DFT results

monoclinic TiNb₂C₂ (space group C2/c, No. 15), (110) surface plane, t_film = 17.8 Å; r²SCAN; mean nearest-neighbour (NN) spacing: 2.104 Å; film thickness measured between the outermost atomic centers: 16.50 Å; shortest interatomic distance: 2.049 Å